* orthorhombic TaTi3Si2Ge2 in Pmm2, No. 25, tantalum-site zirconium (ZrTa), 1/4 substitution: PBEsol density of states within about 0.4 eV of the Fermi level 0.588 states/eV per atom